First-principles data

crystal & space group & functional & cell volume per atom [A^3/atom] \\
\hline
Na$_{2}$HgSnSe$_{4}$ & I-4, No. 82 & HSE06 & 31.2 \\